Simulation summary

r2SCAN+rVV10 with HSE06 band edges run on tetragonal Ca4As2O(101)/SnSe(010) (Cmcm) junction finished: valence band offset E_v(Ca4As2O) − E_v(SnSe) = -0.194 eV, conduction band offset E_c(Ca4As2O) − E_c(SnSe) = 1.18 eV
r2SCAN+rVV10 with HSE06 band edges run on body-centered tetragonal In(110)/cubic ZnS(110) interface, lattice match 2 (remark: this method failed a lab check: a barrier's change between two metals on one substrate) finished: n-SBH = 1.57 eV, p-SBH = 1.83 eV; vs lab value: In on ZnS: Schottky barrier for electrons 1.5 eV (vacuum-cleaved, photoresponse)
r2SCAN+rVV10 with HSE06 band edges run on α-Ga(001)/cubic GaAs(110) interface (remark: this method failed a lab check: a barrier's change between two metals on one substrate) finished: n-SBH = 0.883 eV, p-SBH = 0.423 eV; vs lab value: Ga on GaAs: Schottky barrier for electrons 0.59 eV (single crystal, (110) face, in situ cleaved, n-type, UPS), Schottky barrier for holes 0.56 eV (single crystal, (110) face, in situ cleaved, p-type, UPS)
r2SCAN+rVV10 with HSE06 band edges run on hexagonal MoTe2(0001)/tetragonal MgH2(100) junction finished: valence band offset E_v(MoTe2) − E_v(MgH2) = 1.86 eV, conduction band offset E_c(MoTe2) − E_c(MgH2) = -1.81 eV
r2SCAN+rVV10 with HSE06 band edges run on ML phosphorene on a Hf(0001) electrode (remark: the sheet didn't stay whole; this method failed a lab check: a barrier's change between two contacts, against spectra) finished: n-SBH = 0.800 eV, p-SBH = 0.717 eV
r2SCAN+rVV10 run on Ru(0001) on a HfO2(001) (tetragonal zirconia type) substrate finished: vertical distance across the interface = 1.81 Å
r2SCAN+rVV10 run on pyrochlore Ca2Ta2O7(100)/tetragonal WO3(001) finished: work of separation (WoS) = 0.998 J m⁻², shortest distance across the interface = 1.98 Å, interface dipole Δ = -0.683 eV
r2SCAN+rVV10 run on Cmce KO(111) on P2/c ScNbO4(010) finished: work of separation (WoS) = 0.542 J m⁻², shortest distance across the interface = 1.95 Å, interface dipole Δ = -2.35 eV